{"formula": "MgNa2H4", "sg": "I4/mmm, no. 139", "xc": "WC", "remark": "doubtful", "electron effective mass [m_0]": 0.58}
{"formula": "CrAsS4", "sg": "C2/m, no. 12", "xc": "MS-PBEl", "remark": "doubtful: it includes the strain energy of another functional's geometry", "ΔEf [eV per atom]": -0.28}
{"formula": "BaSr2Mg6N6", "sg": "P-31m", "xc": "mBEEF", "mh* (harmonic average over directions) [m_0]": 0.582, "SrMg2N2–BaMg2N2 mixing energy (P-3m1 endmembers as reference) [meV atom⁻¹]": 9.954}
{"formula": "Fe2LiIO6", "sg": "R3, no. 146", "xc": "SevenNet-0 (machine-learned potential)", "remark": "without LO-TO splitting", "top zone-centre optical mode [cm⁻¹]": 617}
{"formula": "InGaZnO4 (IGZO)", "sg": "R3m, no. 160", "case": "biaxial ε∥ = -3%, (0001) plane", "xc": "SevenNet-0 (machine-learned potential)", "atomic volume [Å3/atom]": 11.8}
{"formula": "Zn2HgTe3", "sg": "I212121", "xc": "DFT (PBEsol)", "atomic volume [Å3/atom]": 26.8}
{"formula": "CaAu2P4", "sg": "I4/mmm", "xc": "SevenNet-0 (machine-learned potential)", "remark": "doubtful: it relaxed to a cell whose proportions differ from the given one's by over 8%", "ΔEf [eV per atom]": -0.33}
{"formula": "ZnRh2Cd", "sg": "Fm-3m, no. 225", "xc": "r2SCAN meta-GGA", "remark": "doubtful", "average vF [10⁵ m/s]": 5.321}
{"formula": "PbRhTiLi", "sg": "F-43m, no. 216", "xc": "DFT-LDA", "electron effective mass [m_0]": 0.98}
{"formula": "MgGa2PbN4", "sg": "I-42m", "xc": "HSE06 hybrid DFT", "calculated lowest direct bandgap [eV]": 1.599}
{"formula": "MgScIrSn", "sg": "F-43m", "xc": "TASK", "calculated Eg [eV]": 1.16}
{"formula": "CuCoBaP2", "sg": "I-4m2, no. 119", "xc": "r2SCAN meta-GGA", "ΔEf [eV per atom]": -0.68}
{"formula": "AgRb5O2Te", "sg": "P4/mmm, no. 123", "xc": "r²SCAN+D4", "atomic volume [Å3/atom]": 33.8}
{"formula": "LaAgO", "sg": "P4/nmm", "xc": "SevenNet-0 (machine-learned potential)", "ΔEf [eV per atom]": -1.96}
{"formula": "Sr2RbCsP2", "sg": "P4mm, no. 99", "xc": "PBEsol+D3", "electron effective mass [m_0]": 0.26}
{"formula": "RhV", "sg": "Cmmm, no. 65", "case": "biaxial ε∥ = +3%, (100) plane", "xc": "HISS", "remark": "without LO-TO splitting", "top zone-centre optical mode [cm⁻¹]": 362}
{"formula": "Ta2W2MoN5", "sg": "P3m1", "case": "+2.4% uniaxial strain along [0001]", "xc": "PET-OMat-S (machine-learned potential)", "atomic volume [Å3/atom]": 10.7}
{"formula": "InCu3Mg3", "sg": "R-3m, no. 166", "xc": "r²SCAN+SOC", "atomic volume [Å3/atom]": 17.5}
{"formula": "YSc5N6", "sg": "P-3m1, no. 164", "xc": "r2SCAN meta-GGA", "theoretical density [g/cm3]": 4.592, "mean nearest-neighbour (NN) spacing [Å]": 2.281, "unit-cell edge length a [Å]": 3.236, "lattice parameter c [Å]": 15.86, "mean distance d_avg of the 6 nearest atoms from the Y site [Å]": 2.369}
{"formula": "Rh3MgB", "sg": "Pm-3m, no. 221", "xc": "HSE06 hybrid DFT", "calculated Eg [eV]": 0.00}
{"formula": "Sn3O4 (tritin tetroxide)", "sg": "Pbam, no. 55", "xc": "HSE06 hybrid DFT", "calculated Eg [eV]": 1.79, "experimental value": "Sn3O4 (phase not stated): optical gap 2.62 eV (hydrothermally grown microspheres)"}
{"formula": "Zn3Sr2", "sg": "P-3m1, no. 164", "xc": "HSEsol+SOC", "calculated Eg [eV]": 0.00}
{"formula": "CdZn2Fe9", "sg": "Cmmm, no. 65", "xc": "r2SCAN meta-GGA", "mean density of states in a window of roughly ±0.4 eV centred on EF [states/eV per atom]": 0.926, "spin polarization near EF [%]": -71.67, "max. atomic spin moment ms [Bohr magnetons]": 2.712}
{"formula": "Ga2AlB2N5", "sg": "R3m", "xc": "DFT (PBEsol)", "atomic volume [Å3/atom]": 9.0}
{"formula": "AlAgNiCo", "sg": "Pmm2, no. 25", "xc": "EAM (force field)", "min. optical phonon freq. at Γ (imag. as negative) [cm⁻¹]": 85.22}
{"formula": "InLi5O4", "sg": "P2/m, no. 10", "xc": "WC", "calculated lowest direct bandgap [eV]": 3.178}
{"formula": "MoLiNa2F6", "sg": "Fm-3m, no. 225", "xc": "HISS", "max. atomic spin moment ms [Bohr magnetons]": 1.974}
{"formula": "Al2CuAgO4", "sg": "P-6m2, no. 187", "case": "biaxial ε∥ = -3.6%, (0001) plane", "xc": "LDA+U", "atomic volume [Å3/atom]": 9.5}
{"formula": "SrRuIrS6", "sg": "P312", "xc": "DFT (PBEsol)", "bulk elastic modulus [GPa]": 64}
{"formula": "ZnSrC2O6", "sg": "R-3, no. 148", "xc": "r²SCAN+D3(BJ)", "remark": "without LO-TO splitting", "top zone-centre optical mode [cm⁻¹]": 1426}
{"formula": "Ga5As4Sb", "sg": "R3m", "case": "at 3 GPa", "xc": "MS2", "remark": "doubtful: the gap is so narrow that the bands may be crossed or inverted", "calculated Eg [eV]": 0.13}
{"formula": "Ru5TiSi4", "sg": "P4/mmm, no. 123", "xc": "r2SCAN meta-GGA", "ΔEf [eV per atom]": -0.70}